Si3H8O(OH)2 (space group P1, #1) by r2SCAN+D4 → density ρ 1.25 g/cm³, signed distance to the hull of all other phases (positive above) 152 meV/atom
LaMnO3 (space group Imma) by r2SCAN → total magnetic moment per atom 0.80 μB per atom